Computed values

Within r2SCAN, tetragonal Au2Pd2Fe (I4/mmm) is found to have a nearest-neighbour Fe–Pd distance of 2.59 angstrom and a nearest-neighbour Pd–Au distance of 2.86 angstrom.
Within r²SCAN+rVV10, monoclinic ZnCdKBr5 (C2/c) is found to have a nearest-neighbour Zn–Br distance of 2.40 angstrom, a nearest-neighbour Cd–Br distance of 2.64 angstrom and a nearest-neighbour K–Br distance of 3.23 angstrom.
monoclinic RhNi6Zr2 (C2/m) was studied in r2SCAN, where its nearest-neighbour Ni–Ni distance equals 2.32 angstrom, its nearest-neighbour Ni–Rh distance equals 2.41 angstrom and its nearest-neighbour Zr–Ni distance equals 2.72 angstrom.
Within r2SCAN, monoclinic Au3Ba6Ge (P21/m) is found to have a nearest-neighbour Ba–Au distance of 3.25 angstrom and a nearest-neighbour Ba–Ge distance of 3.40 angstrom.
tetragonal Sn4PtIr3La2 (P-4m2) was studied in r2SCAN, where its nearest-neighbour Ir–Sn distance equals 2.58 angstrom, its nearest-neighbour Pt–Sn distance equals 2.67 angstrom and its nearest-neighbour La–Ir distance equals 3.42 angstrom.
Within r2SCAN, monoclinic In5Rh2La4 (P2/m) is found to have a nearest-neighbour La–Rh distance of 2.84 angstrom, a nearest-neighbour Rh–In distance of 2.95 angstrom and a nearest-neighbour In–In distance of 3.01 angstrom.
monoclinic MgY2F8 (C2/m) was studied in r2SCAN, where its nearest-neighbour Mg–F distance equals 1.89 angstrom and its nearest-neighbour Y–F distance equals 2.10 angstrom.
Within r2SCAN, Mg2Rh12P7 (P-6) is found to have a nearest-neighbour Rh–P distance of 2.24 angstrom and a nearest-neighbour Mg–Rh distance of 2.91 angstrom.